{"compound": "Ne + Zn system (two neutral atoms in free space)", "system": "vs. E_cm, classical scattering on the repulsive part of V(r), lowest state found", "method": "scalar-relativistic r²SCAN", "remark": "not checked against measurements", "diffusion cross section at 100 eV [Å²]": 2.67, "diffusion cross section at 300 eV [Å²]": 1.54, "diffusion cross section at 1000 eV [Å²]": 0.721, "diffusion cross section at 3000 eV [Å²]": 0.330}
{"compound": "4H-silicon carbide", "system": "Sc(Si)–Hᵢ complex, 4H polytype, charge 0, Cs symmetry, local vibrational mode: the highest of 4, mainly a stretch of C-H", "method": "HSE06 at r²SCAN's lattice", "harmonic vibrational frequency [cm⁻¹]": 3122}